With r2SCAN, we obtain for the (103) surface of Fe4Pt (I4/mmm) a surface energy of 2.17 J/m².

With r2SCAN, we obtain for CsCl-type ScMg a volume of 23.2 Å³ per atom.

With r2SCAN, we obtain for nickel niobate (#136) a density of 5.58 g/cm³, an energy above competing phases of 29 meV/atom and a cohesive energy of 6.36 eV/atom.

With r2SCAN, we obtain for a (111)-oriented surface of Co2 H6 La1 (#65) a surface energy of 0.86 J/m².

Calculations on chromium dinitride (#194) with r2SCAN yield a volume of 7.8 Å³ per atom.

With r2SCAN, we obtain for Al2 Eu1 Ir2 (#129) (remark: the magnetic order is undecided) a largest atomic moment of 6.69 μB, a magnetisation of 0.00 T, a size of the spin polarisation at Fermi level of 0.00 % and a lead of parallel spins over the best other order of -5 meV per magnetic atom.

With AFQMC on cohesion (against r2SCAN+rVV10), we obtain for Cd1 In1 Sb1 Te1 (#160) a correction by AFQMC to the cohesive energy of -0.08 eV per atom.

With r2SCAN+U, we obtain for Ba2CeMnO5 (Pnma) a shear modulus of 40 GPa and a Young's modulus of 106 GPa.

Calculations on a (112)-oriented surface of Au1 Mn1 (#123) with r2SCAN yield a surface energy of 1.33 J/m².

With HSE06, we obtain for Cs2 Hf1 O3 (#63) a calculated least direct gap of 5.45 eV.

With r2SCAN+rVV10, we obtain for Ag1 Ga1 Mg2 Te4 (#121) a shear modulus of 14 GPa and a Young's modulus of 39 GPa.

With HSE06, we obtain for beta-gallia a net moment of 0.00 μB per atom.

With r2SCAN, we obtain for GeV4Se4S4 (F-43m) (remark: not an altermagnet) a spin polarisation of a current along its best direction of 0.00 %, a largest altermagnetic splitting of 0.00 eV and a mean altermagnetic splitting of 0.000 eV.

Calculations on half-Heusler ScPdBi (F-43m) with r2SCAN yield a calculated band gap of 0.25 eV.

Calculations on dizirconium silicide (#140) with the RPA on formation and cohesion (on r2SCAN's orbitals) yield a cohesive energy by the RPA of 6.25 eV per atom.

With r2SCAN, we obtain for Cu1 Pd1 Ti4 (#123) a shear modulus of 58 GPa and a Young's modulus of 154 GPa.

Calculations on Al2 Ba2 Cs1 F11 (#139) with HSE06 yield a calculated band gap of 9.48 eV.

With r2SCAN, we obtain for Al2 Si2 Y1 (#164) a density of 3.30 g/cm³, an energy above competing phases of -12 meV/atom, a cohesive energy of 4.54 eV/atom and a states at Fermi level of 0.31 per eV per atom.

Calculations on a (110)-oriented surface of copper aluminum telluride (#122) with r2SCAN+rVV10 yield a surface energy of 0.52 J/m².

With r2SCAN, we obtain for Ga2 Ni2 Si1 (#164) an energy of formation of -0.40 eV per atom.

With r2SCAN, we obtain for Al4 Ca1 H2 O12 Si2 (#9) a density of 3.08 g/cm³, an energy above competing phases of -1 meV/atom and a cohesive energy of 6.04 eV/atom. In experiments on Al4 Ca1 H2 O12 Si2 (Cc), the density is 3 g/cm³ (margarite, specific gravity).

Calculations on a (10-10)-oriented surface of Mn3 Sb1 (#194) with r2SCAN yield a work function of 4.16 eV.

Calculations on Mg2Si2SbP3 (C2) with HSE06 yield a calculated least direct gap of 1.61 eV.

With r2SCAN, we obtain for Ga4 Ge2 Ni1 Tb2 (#139) a density of 7.96 g/cm³, an energy above competing phases of 8 meV/atom and a states at Fermi level of 0.34 per eV per atom.